First-principles data

Within r2SCAN + SOC, orthorhombic BaSiN₂ (Cmce) is found to have a valence-band spin splitting Δv of 0.00 meV, an α (VB spin splitting) of 0.00 eV Å, a conduction-electron spin splitting of 0.00 meV and a SOC-induced spin-splitting parameter α (conduction band) of 0.00 eV Å.